crystal, space group, theory, result
cubic La3N4Y, "Pm-3m, #221", r2SCAN meta-GGA, nearest neighbours (La–N) 2.61 Å; nearest neighbours (Y–N) 2.61 Å
triclinic CdCrO3, "P-1, #2", r2SCAN+U, nearest neighbours (Cr–O) 1.81 Å; nearest neighbours (Cd–O) 2.20 Å
orthorhombic CuMgSr2, "Amm2, #38", r2SCAN meta-GGA, nearest neighbours (Mg–Cu) 2.68 Å; nearest neighbours (Sr–Mg) 3.41 Å; nearest neighbours (Sr–Cu) 3.47 Å
tetragonal F6HoRb2Tl, "I4/m, #87", r2SCAN meta-GGA, nearest neighbours (Ho–F) 2.15 Å; nearest neighbours (Tl–F) 2.66 Å; nearest neighbours (Rb–F) 2.88 Å
cubic CaLaRh2, "Fm-3m, #225", r2SCAN meta-GGA, nearest neighbours (Ca–Rh) 3.02 Å; nearest neighbours (La–Rh) 3.02 Å
orthorhombic AuMg2Pd5, "Pbam, #55", r2SCAN meta-GGA, nearest neighbours (Mg–Pd) 2.75 Å; nearest neighbours (Pd–Au) 2.79 Å
trigonal CuGa2Sc3, "P-3m1, #164", r2SCAN meta-GGA, nearest neighbours (Sc–Cu) 2.77 Å; nearest neighbours (Sc–Ga) 2.81 Å
orthorhombic La2Y, "Pnma, #62", r2SCAN meta-GGA, nearest neighbours (Y–Y) 3.67 Å; nearest neighbours (La–Y) 3.70 Å
C4H6CuN6S2, P21/c, r2SCAN+rVV10, nearest neighbours (N–H) 1.01 Å; nearest neighbours (C–H) 1.09 Å; nearest neighbours (C–N) 1.30 Å; nearest neighbours (C–S) 1.74 Å; nearest neighbours (Cu–N) 1.97 Å
monoclinic CuO4W, "P2_1/c, #14", r2SCAN meta-GGA, nearest neighbours (W–O) 1.83 Å; nearest neighbours (Cu–O) 1.86 Å
tetragonal FePd4, "I4/m, #87", r2SCAN meta-GGA, nearest neighbours (Pd–Pd) 2.72 Å; nearest neighbours (Fe–Pd) 2.73 Å
tetragonal Br4Cs2Eu, "I4/mmm, #139", r2SCAN+rVV10, nearest neighbours (Eu–Br) 2.91 Å; nearest neighbours (Cs–Br) 3.51 Å
FrIrF6, C2/m, r2SCAN meta-GGA, nearest neighbours (Ir–F) 1.88 Å; nearest neighbours (Fr–F) 3.28 Å
tetragonal BaIn3Ni, "I4mm, #107", r2SCAN meta-GGA, nearest neighbours (Ni–In) 2.58 Å; nearest neighbours (Ba–In) 3.52 Å
monoclinic Ba2NpO6U, "C2/m, #12", r2SCAN+U, nearest neighbours (Np–O) 2.25 Å; nearest neighbours (U–O) 2.25 Å; nearest neighbours (Ba–O) 2.69 Å
monoclinic O8RbRuS2, "C2/m, #12", r2SCAN meta-GGA, nearest neighbours (S–O) 1.45 Å; nearest neighbours (Ru–O) 2.03 Å; nearest neighbours (Rb–O) 2.97 Å
La4NiAu3, Pmm2, r2SCAN meta-GGA, nearest neighbours (La–Ni) 3.00 Å; nearest neighbours (Ni–Au) 3.00 Å; nearest neighbours (Au–Au) 3.08 Å; nearest neighbours (La–Au) 3.13 Å
monoclinic Ca3Se8Y4, "C2/m, #12", r2SCAN+rVV10, nearest neighbours (Y–Se) 2.85 Å; nearest neighbours (Ca–Se) 2.89 Å
monoclinic PdRbTl, "P2_1/m, #11", r2SCAN meta-GGA, nearest neighbours (Pd–Tl) 2.79 Å; nearest neighbours (Rb–Pd) 3.37 Å
monoclinic Cu2S3Ti, "Cc, #9", r2SCAN meta-GGA, nearest neighbours (Ti–S) 2.25 Å; nearest neighbours (Cu–S) 2.28 Å
orthorhombic AgBa4Cu3, "Pmm2, #25", r2SCAN meta-GGA, nearest neighbours (Cu–Cu) 2.52 Å; nearest neighbours (Cu–Ag) 2.68 Å; nearest neighbours (Ba–Cu) 3.22 Å; nearest neighbours (Ba–Ag) 3.40 Å
monoclinic Cs3La2Se6Tb, "C2/m, #12", r2SCAN+rVV10, nearest neighbours (Tb–Se) 2.91 Å; nearest neighbours (La–Se) 3.02 Å; nearest neighbours (Cs–Se) 3.58 Å
cubic AlAu3Hf, "Pm-3m, #221", r2SCAN meta-GGA, nearest neighbours (Au–Al) 2.72 Å; nearest neighbours (Hf–Au) 2.89 Å; nearest neighbours (Au–Au) 2.93 Å
kolbeckite (ScPO4·2H2O), -, r2SCAN meta-GGA, nearest neighbours (H–O) 0.97 Å; nearest neighbours (P–O) 1.54 Å; nearest neighbours (Sc–O) 2.06 Å